Computed values

Compound & Space group & System & Method & Theoretical band gap Eg [eV] & measured \\
\hline
rhombohedral MoHfLi2O6 & R3 & - & HSE06@PBE & 4.31 & - \\
hexagonal W2NbTaSe8 & P-6m2 & - & GFN1-xTB (tight binding) & 0.00 & - \\
rock-salt sodium bromide & - & +2% axial strain in the [001] direction & PBE0@PBE & 5.91 & unstrained NaBr (NaCl structure, Fm-3m): band gap = 7.5 eV \\
tetragonal GaIn3Se4 & I-42m & +0.75% axial strain in the [001] direction & r²SCAN & 0.20 & - \\